DFT results

| compound | case | method | remark | ΔG‡ for Si-N bond cleavage via TS3 measured from the separated reactants at 25 °C [kJ mol⁻¹] | free energy of the product complex with respect to the isolated reactants at 25 °C [kJ mol⁻¹] |
|---|---|---|---|---|---|
| the aqueous cleavage of the Si-N bond of Si(NHSiH3)2F-NHSiH3 (a cluster model of silicon nitride) by water (helped by HF) | 3 further explicit waters, etchant at 1 mol/L, associative path | ωB97M-V/SMD//B3LYP-D4 | this method missed its lab check | 29.6 | -10.5 |